| Formula | Symmetry | System | Method | Remark | CBM depth below vacuum [eV] |
|---|---|---|---|---|---|
| (100)-oriented ordered PbSe0.8Te0.2 surface | C2/m, #12 | 12.6 Å film | PBEsol | - | 3.99 |
| ordered InSe0.5S0.5 | P3m1, #156 | free-standing 2D crystal, 4 layers | PBE+D3 | doubtful | 5.00 |